Crystal & Space group & System & Functional & Remark & (S²σ/τ)_max at room temperature [×10¹⁰ W/(m K² s)] & (S²σ/τ)_max at T = 600 K [×10¹⁰ W/(m K² s)] & (S²σ/τ)_max at T = 900 K [×10¹⁰ W/(m K² s)] \\
\hline
Li4RhH5 & I4/mmm & electrons & r²SCAN with spin–orbit coupling & The undoped crystal's own electrons and holes change the coefficient by 10 μV/K or more up to 10²¹ per cm³ at 300 K, up to 10²¹ at 600 K and up to 10²¹ at 900 K, and the second set's often at heavier doping and lower temperature too. Those values hang on the overlap, and on giving electrons and holes the same relaxation time. r2SCAN can close a real gap & 0.017 & 0.083 & 0.16 \\
Sr$_{3}$Ag$_{2}$Sc$_{2}$O$_{5}$S$_{2}$ & No. 139 & CB electrons & HSE06 with spin–orbit coupling & - & 2.8 & 6.7 & 9.9 \\
RhPS$_{4}$ & No. 2 & CB electrons & r²SCAN with spin–orbit coupling & The undoped crystal's own electrons and holes change the coefficient by 10 μV/K or more up to 10¹⁸ per cm³ at 900 K, and the second set's often at heavier doping and lower temperature too. Those values hang on the gap, and on giving electrons and holes the same relaxation time. r2SCAN usually makes a gap too narrow. HSE06 gives these bands a gap of 2.11 eV & 14 & 27 & 33 \\
TlCuZrS$_{3}$ & No. 63 & CB electrons & r²SCAN with spin–orbit coupling & The undoped crystal's own electrons and holes change the coefficient by 10 μV/K or more up to 10¹⁹ per cm³ at 900 K, and the second set's often at heavier doping and lower temperature too. Those values hang on the gap, and on giving electrons and holes the same relaxation time. r2SCAN usually makes a gap too narrow. HSE06 gives these bands a gap of 1.54 eV & 18 & 36 & 51 \\
BeSiAsP & No. 24 & holes & r²SCAN with spin–orbit coupling & - & 12 & 41 & 77 \\
RbSr$_{4}$(BO$_{3}$)$_{3}$ & No. 40 & holes & HSE06 with spin–orbit coupling & The holes are so heavy that they may hop rather than move in bands, which the calculation assumes & 4.3 & 3.5 & 2.9 \\
CaHBr & P4/nmm & holes & r²SCAN with spin–orbit coupling & - & 7.2 & 29 & 50 \\
AgAu3S2 & R-3m & holes & HSE06 with spin–orbit coupling & - & 13 & 36 & 56 \\
lithium orthothioborate (Li$_{3}$BS$_{3}$) & No. 62 & holes & HSE06 with spin–orbit coupling & - & 15 & 29 & 32 \\
copper selenophosphate (Cu$_{3}$PSe$_{4}$) & No. 121 & holes & r²SCAN with spin–orbit coupling & The undoped crystal's own electrons and holes change the coefficient by 10 μV/K or more up to 10¹⁸ per cm³ at 300 K, up to 10¹⁹ at 600 K and up to 10²⁰ at 900 K, and the second set's often at heavier doping and lower temperature too. Those values, of which some even have their sign reversed, hang on the gap, and on giving electrons and holes the same relaxation time. r2SCAN usually makes a gap too narrow. HSE06 gives these bands a gap of 0.89 eV & 19 & 57 & 91 \\
Ba2GaGeN & P21/m & electrons & r²SCAN with spin–orbit coupling & The undoped crystal's own electrons and holes change the coefficient by 10 μV/K or more up to 10¹⁹ per cm³ at 300 K, up to 10²⁰ at 600 K and up to 10²⁰ at 900 K, and the second set's often at heavier doping and lower temperature too. Those values, of which some even have their sign reversed, hang on the gap, and on giving electrons and holes the same relaxation time. r2SCAN usually makes a gap too narrow. HSE06 gives these bands a gap of 0.37 eV & 8.1 & 20 & 32 \\
TlScMo$_{2}$O$_{8}$ & No. 164 & CB electrons & HSE06 with spin–orbit coupling & - & 15 & 30 & 41 \\